First-principles data

[r2SCAN+rVV10 with PBEsol's Born charges and ε∞] rutile TiO2, (101) film clamped to the lattice of WO2, space group P1, the ideal rutile cell's axes, single domain at 0 K and fixed strain (remark: this method missed its lab check; undoped rutile TiO2 comes out much too soft): lowest eigenvalue of ε(0) = 68.1, intermediate principal component of the diagonalized static dielectric tensor = 91.9, largest eigenvalue of the static dielectric tensor = 163
[r2SCAN+rVV10 with PBEsol's Born charges and ε∞] SrTiO3 with the perovskite structure, (111) film clamped to the lattice of BaSnO3, space group Cc, pseudocubic axes a ≤ b ≤ c, single domain at 0 K and fixed strain (remark: this method missed its lab check; the cell is polar, so this may be a frozen ferroelectric's response; omits the quantum motion that keeps real SrTiO3 non-polar): lowest eigenvalue of ε(0) = 25.5, intermediate principal component of the diagonalized static dielectric tensor = 35.4, largest eigenvalue of the static dielectric tensor = 75.4
[PBEsol] BaSnO3 with the perovskite structure, (110) film at +2% biaxial strain, space group Ibam, pseudocubic axes a ≤ b, single domain at 0 K and fixed strain (remark: not checked against measurements; its symmetry isn't settled; the gap is narrow, which makes responses unsure): lowest eigenvalue of ε(0) = 20.5, intermediate principal component of the diagonalized static dielectric tensor = 24.6, largest eigenvalue of the static dielectric tensor = 24.6
[LDA] rutile TiO2 supercell (8 formula units) with 1 Zr substituting for Ti, epitaxial (110) film fully strained on a SnO2 substrate, monoclinic Cm, parent rutile axes a ≤ b, monodomain, 0 K, strain held fixed (remark: the same calculation in r2SCAN+rVV10 missed its lab check; functionals give different space groups; for one orientation of the dopants; the cell is polar, so this may be a frozen ferroelectric's response; undoped rutile TiO2 comes out much too soft): lowest eigenvalue of ε(0) = 69.9, intermediate principal component of the diagonalized static dielectric tensor = 95.5, largest eigenvalue of the static dielectric tensor = 210
[LDA] rutile TiO2 supercell (8 formula units) with 4 Si substituting for Ti, one quasi-random Cm cell relaxed to zero stress and then held at fixed strain, undistorted rutile axes a ≤ b, single domain at 0 K (remark: the same calculation in r2SCAN+rVV10 missed its lab check; the cell is polar, so this may be a frozen ferroelectric's response; undoped rutile TiO2 comes out much too soft): lowest eigenvalue of ε(0) = 28.0, intermediate principal component of the diagonalized static dielectric tensor = 31.2, largest eigenvalue of the static dielectric tensor = 35.9
[LDA] anatase-phase TiO2 with 2 B substituted for Ti and 1 O atom removed in a cell of 12 formula units, space group P1, lowest-energy configuration sampled, fully relaxed at zero pressure, a ≤ b in the parent anatase frame, single domain, strain held fixed, 0 K (remark: the same calculation in r2SCAN+rVV10 missed its lab check): lowest eigenvalue of ε(0) = 18.9, intermediate principal component of the diagonalized static dielectric tensor = 31.8, largest eigenvalue of the static dielectric tensor = 33.6
[PBEsol] TiO2:Lu,Ta (rutile, 1 Lu_Ti + 1 Ta_Ti in 8 f.u.), lowest-energy ordering found, stress-free Cm structure, ideal rutile setting with a ≤ b, clamped single-domain response at 0 K (remark: the same calculation in r2SCAN+rVV10 missed its lab check; a very soft mode makes the permittivity uncertain along one axis; functionals disagree over twofold along one direction; the cell is polar, so this may be a frozen ferroelectric's response; its symmetry isn't settled; undoped rutile TiO2 comes out much too soft): lowest eigenvalue of ε(0) = 103, intermediate principal component of the diagonalized static dielectric tensor = 119, largest eigenvalue of the static dielectric tensor = 2120
[PBEsol] rutile TiO2, (110) film at -3% biaxial strain, space group Imma, the ideal rutile cell's axes a ≤ b, single domain at 0 K and fixed strain (remark: the same calculation in r2SCAN+rVV10 missed its lab check; functionals give different space groups; undoped rutile TiO2 comes out much too soft): lowest eigenvalue of ε(0) = 45.6, intermediate principal component of the diagonalized static dielectric tensor = 65.1, largest eigenvalue of the static dielectric tensor = 115
[PBEsol] rutile TiO2 supercell (8 formula units) with 1 Hf substituting for Ti, P-1 film in (101) orientation, in-plane lattice locked to RuO2, ideal rutile coordinate system, one domain, fixed cell at 0 K (remark: the same calculation in r2SCAN+rVV10 missed its lab check; a very soft mode makes the permittivity uncertain normal to the film; for one orientation of the dopants; undoped rutile TiO2 comes out much too soft): lowest eigenvalue of ε(0) = 114, intermediate principal component of the diagonalized static dielectric tensor = 135, largest eigenvalue of the static dielectric tensor = 550
[LDA] perovskite SrHfO3 with 1 Al for Hf and 1 interstitial H in 8 formula units, lowest arrangement found, stress-free, space group P1, pseudocubic axes a ≤ b ≤ c, single domain at 0 K and fixed strain (remark: the same calculation in r2SCAN+rVV10 missed its lab check; the cell is polar, so this may be a frozen ferroelectric's response): lowest eigenvalue of ε(0) = 23.2, intermediate principal component of the diagonalized static dielectric tensor = 25.7, largest eigenvalue of the static dielectric tensor = 45.5
[LDA] Ba-substituted perovskite SrTiO3 (4 Ba on Sr sites per 8 formula units), one quasi-random cell, (001) film at +3% biaxial strain, space group Ama2, pseudocubic axes a ≤ b, single domain at 0 K and fixed strain (remark: the same calculation in r2SCAN+rVV10 missed its lab check; for one orientation of the dopants; the cell is polar, so this may be a frozen ferroelectric's response; omits the quantum motion that keeps real SrTiO3 non-polar): lowest eigenvalue of ε(0) = 27.9, intermediate principal component of the diagonalized static dielectric tensor = 55.7, largest eigenvalue of the static dielectric tensor = 62.5
[r2SCAN+rVV10 with PBEsol's Born charges and ε∞] SrHfO3 with the perovskite structure, single-domain P21/m film, (001) orientation, biaxial strain of -1%, a ≤ b in pseudocubic notation, fixed cell at 0 K (remark: not checked against measurements): lowest eigenvalue of ε(0) = 23.2, intermediate principal component of the diagonalized static dielectric tensor = 25.4, largest eigenvalue of the static dielectric tensor = 29.9
[r2SCAN+rVV10 with PBEsol's Born charges and ε∞] rutile-structured TiO2 with 2 aluminum substituted for titanium and 1 missing oxygen atom per 8 formula units, (110) film commensurately strained to a SnO2 substrate, minimum-energy configuration among those examined, P1, ideal rutile axes ordered a ≤ b, single domain, 0 K, all strains held constant (remark: this method missed its lab check; the cell is polar, so this may be a frozen ferroelectric's response; undoped rutile TiO2 comes out much too soft): lowest eigenvalue of ε(0) = 31.0, intermediate principal component of the diagonalized static dielectric tensor = 50.4, largest eigenvalue of the static dielectric tensor = 57.6
[r2SCAN+rVV10 with PBEsol's Born charges and ε∞] rutile-type TiO2–SiO2 superlattice with (100) interfaces, 1/3 cation-layer stacking, stress-free P2/m structure, axes of ideal rutile, monodomain, clamped-cell response at 0 K (remark: this method missed its lab check; undoped rutile TiO2 comes out much too soft): lowest eigenvalue of ε(0) = 15.3, intermediate principal component of the diagonalized static dielectric tensor = 17.7, largest eigenvalue of the static dielectric tensor = 65.6
[LDA] perovskite SrTiO3 with 1 Sr replaced by La and 1 Ti by Sc in a supercell of 8 formula units, one quasi-random cell, stress-free, space group R3, pseudocubic axes a ≤ b ≤ c, single domain at 0 K and fixed strain (remark: the same calculation in r2SCAN+rVV10 missed its lab check; a very soft mode makes the permittivity uncertain along one axis; the cell is polar, so this may be a frozen ferroelectric's response; its symmetry isn't settled; omits the quantum motion that keeps real SrTiO3 non-polar): lowest eigenvalue of ε(0) = 142, intermediate principal component of the diagonalized static dielectric tensor = 142, largest eigenvalue of the static dielectric tensor = 144
[LDA] perovskite SrTiO3 with 1 Sr replaced by La and 1 Ti by Al in a supercell of 4 formula units, lowest arrangement found, (111) film at +2% biaxial strain, space group P1, pseudocubic axes a ≤ b ≤ c, single domain at 0 K and fixed strain (remark: the same calculation in r2SCAN+rVV10 missed its lab check; functionals disagree on how polar it is; for one orientation of the dopants; the cell is polar, so this may be a frozen ferroelectric's response; omits the quantum motion that keeps real SrTiO3 non-polar): lowest eigenvalue of ε(0) = 74.8, intermediate principal component of the diagonalized static dielectric tensor = 127, largest eigenvalue of the static dielectric tensor = 285